Within SOGGA, the (100) surface of TiRuO3 (P21/m) (10.4 Å film) is found to have a calculated band gap of 0.21 eV.
PtAg3(311) surface (Pm-3m) (6.0 Å film) was studied in r²SCAN, where its work function equals 4.44 eV.
The neutral point defect Ge_Sn (next to 2 Ge and 2 Si) in Si5Ge3Sn2 (Imm2) (30-atom cell) was studied in r²SCAN, where its calculated widest gap near the Fermi level equals 0.388 eV and its calculated gap between filled and empty levels equals 0.388 eV.
In2Ga4Te3S3 (Cm) was studied in PBEsol+D3 (remark: doubtful: it includes the strain energy of another functional's geometry), where its energy of formation equals -0.45 eV per atom.
VMn5Ga4 (P4/mmm) was studied in PBEsol, where its density of states within about 0.2 eV of the Fermi level equals 0.687 states/eV per atom, its spin polarisation near the Fermi level equals -37.43 % and its largest spin moment on one atom equals 2.381 μB.
Hf2VN3 (P-3m1) was studied in MS-PBEl (remark: doubtful), where its density of states within about 0.4 eV of the Fermi level equals 0.509 states/eV per atom.
The point defect Nb_Ir in Ir (I4/mmm) (1 in 36) was studied in LDA, where its density of states within about 0.4 eV of the Fermi level equals 0.935 states/eV per atom.
Hg3SSe2 (Cmc21) was studied in PET-OMAD-S (machine-learned potential), where its volume equals 27.6 Å³ per atom.
Within LDA, YLuGe2O7 (C2) (remark: doubtful: it includes the strain energy of another functional's geometry) is found to have an energy of formation of -2.89 eV per atom.
The neutral point defect Ba_Sr in Ba3Sr2Ca (Cmmm) (24-atom cell, from the pure elements) was studied in HSE06 (remark: doubtful: it includes the strain energy of another functional's geometry), where its defect formation energy equals -0.01 eV.
The point defect W_Zr in Zr2Ir6B (P4/mmm) (1 in 8) was studied in HSE06, where its density of states within about 0.4 eV of the Fermi level equals 0.305 states/eV per atom.
LiDySe2 (R-3m) was studied in PBEsol, where its volume equals 22.2 Å³ per atom.